Calculated properties

CoFe (No. 166), (11-20) facet, 8.7 Å thick film; MACE-MPA-0 (machine-learned potential); surface energy σ 2.38 J m⁻²
rutile TiO2 (P42/mnm), (100) surface, 9.2 Å film; PW91 (remark: doubtful: it includes the strain energy of another functional's geometry); surface energy σ 0.62 J m⁻²; vs lab value: TiO2 (rutile, P42/mnm): mean surface energy 2.2 J/m² (anhydrous surface)
TiW (No. 11), (1 0 0) facet, 8.2 Å thick film; EAM (force field); surface energy σ 2.29 J m⁻²
MnP-type platinum monosilicide, (0 0 1) facet, 5.9 Å thick film; PBEsol; surface energy σ 1.70 J m⁻²
Na3SbS4 (I-43m), (001) surface, 7.1 Å film; r2SCAN; surface energy σ 0.25 J m⁻²
Pb4SnSe5 (I4/mmm), (110) surface, 12.1 Å film; PET-MAD-S 1.6 (machine-learned potential); surface energy σ 0.17 J m⁻²
Li2LuBiS4 (C2/m), (010) surface, 9.6 Å film; PBEsol; surface energy σ 0.82 J m⁻²
InN<sub>5</sub>Sc<sub>2</sub>Y<sub>2</sub> (No. 139), (1 1 0) facet, 7.1 Å thick film; LDA (remark: doubtful: it includes the strain energy of another functional's geometry); surface energy σ 1.23 J m⁻²
Nb<sub>2</sub>W (No. 69), (0 0 1) facet, 6.9 Å thick film; PBE (remark: doubtful: it includes the strain energy of another functional's geometry); surface energy σ 2.18 J m⁻²
α-cristobalite germanium oxide (No. 92), (0 0 1) facet, 11.0 Å thick film; MACE-MPA-0 (machine-learned potential); surface energy σ 1.34 J m⁻²
CSi2N4 (P21/m), (010) surface, 6.9 Å film; PBEsol; surface energy σ 1.85 J m⁻²
CdMg<sub>2</sub>O<sub>4</sub>Zn (No. 99), (1 1 0) facet, 4.4 Å thick film; MACE-MPA-0 (machine-learned potential); surface energy σ 0.64 J m⁻²
MnP-type nickel monogermanide, (0 0 1) facet, 8.6 Å thick film; PBE (remark: doubtful: it includes the strain energy of another functional's geometry); surface energy σ 1.38 J m⁻²
AuCuIn<sub>2</sub>O<sub>4</sub> (No. 12), (0 1 0) facet, 8.3 Å thick film; PET-OMat-S+D3(BJ) (machine-learned potential); surface energy σ 1.13 J m⁻²
CuPt-ordered AsGa<sub>2</sub>P, (11-20) facet, 7.8 Å thick film; PBEsol+D3(BJ) (remark: doubtful: it includes the strain energy of another functional's geometry); surface energy σ 1.06 J m⁻²
C40 tantalum disilicide (No. 181), (0001) facet, 13.1 Å thick film; SevenNet-l3i5 (machine-learned potential); surface energy σ 1.70 J m⁻²